{"compound": "HCl on MnP-type RhSi(011), Si-terminated, in the b < a < c axis setting", "method": "r²SCAN+rVV10//rev-vdW-DF2", "remark": "the same calculation in rev-vdW-DF2 missed its lab check on binding energies", "harmonic Gibbs free energy of adsorption at 10 Pa and 200 °C [eV]": 0.59, "harmonic Gibbs free energy of adsorption at 10 Pa and 300 °C [eV]": 0.78, "harmonic Gibbs free energy of adsorption at 10 Pa and 400 °C [eV]": 0.98}
{"compound": "SiH₃OC(CH₃)(CHC(CH₃)(O)) on the Co/Si-terminated CoSi(100) surface", "method": "optB88-vdW//rev-vdW-DF2", "remark": "the same calculation in rev-vdW-DF2 missed its lab check on binding energies; a lower, chelated state may have been missed", "harmonic Gibbs free energy of adsorption at 10 Pa and 200 °C [eV]": -1.31, "harmonic Gibbs free energy of adsorption at 10 Pa and 300 °C [eV]": -0.99, "harmonic Gibbs free energy of adsorption at 10 Pa and 400 °C [eV]": -0.67}
{"compound": "Ir(acac)(CO)2 adsorbed on Si-terminated IrSi(011) (axes b < a < c)", "system": "acac: acetylacetonate", "method": "r²SCAN+rVV10//rev-vdW-DF2", "remark": "the same calculation in rev-vdW-DF2 missed its lab check on binding energies", "harmonic Gibbs free energy of adsorption at 10 Pa and 200 °C [eV]": -1.87, "harmonic Gibbs free energy of adsorption at 10 Pa and 300 °C [eV]": -1.57, "harmonic Gibbs free energy of adsorption at 10 Pa and 400 °C [eV]": -1.26}
{"compound": "MoOCl₄ on tetragonal MoSi₂(112) with Si termination", "method": "RPBE//rev-vdW-DF2", "remark": "the same calculation in rev-vdW-DF2 missed its lab check on binding energies; the surface itself rearranges", "harmonic Gibbs free energy of adsorption at 10 Pa and 200 °C [eV]": -0.21, "harmonic Gibbs free energy of adsorption at 10 Pa and 300 °C [eV]": 0.06, "harmonic Gibbs free energy of adsorption at 10 Pa and 400 °C [eV]": 0.32}
{"compound": "Al(CH₃)Cl₂ on Mo(111)", "method": "r²SCAN+rVV10//rev-vdW-DF2", "remark": "the same calculation in rev-vdW-DF2 missed its lab check on binding energies", "harmonic Gibbs free energy of adsorption at 10 Pa and 200 °C [eV]": -2.65, "harmonic Gibbs free energy of adsorption at 10 Pa and 300 °C [eV]": -2.37, "harmonic Gibbs free energy of adsorption at 10 Pa and 400 °C [eV]": -2.09}
{"compound": "Al(acac)(CH₃)₂(ads) on Ru(101̄5)", "system": "acac: acetylacetonate", "method": "optB88-vdW//rev-vdW-DF2", "remark": "the same calculation in rev-vdW-DF2 missed its lab check on binding energies; some starts fell apart, so it may be short-lived", "harmonic Gibbs free energy of adsorption at 10 Pa and 200 °C [eV]": -1.17, "harmonic Gibbs free energy of adsorption at 10 Pa and 300 °C [eV]": -0.83, "harmonic Gibbs free energy of adsorption at 10 Pa and 400 °C [eV]": -0.51}
{"compound": "adsorbed TiF₃ on the Al-terminated γ-TiAl(110) surface", "method": "RPBE//rev-vdW-DF2", "remark": "the same calculation in rev-vdW-DF2 missed its lab check on binding energies; may include the slab's own magnetism", "harmonic Gibbs free energy of adsorption at 10 Pa and 200 °C [eV]": -0.41, "harmonic Gibbs free energy of adsorption at 10 Pa and 300 °C [eV]": -0.13, "harmonic Gibbs free energy of adsorption at 10 Pa and 400 °C [eV]": 0.15}
{"compound": "SiCl₂ adsorbed on the Si-terminated TiSi(210) surface (b < c < a)", "method": "rev-vdW-DF2", "remark": "this method missed its lab check on binding energies", "harmonic Gibbs free energy of adsorption at 10 Pa and 200 °C [eV]": -1.16, "harmonic Gibbs free energy of adsorption at 10 Pa and 300 °C [eV]": -0.90, "harmonic Gibbs free energy of adsorption at 10 Pa and 400 °C [eV]": -0.64}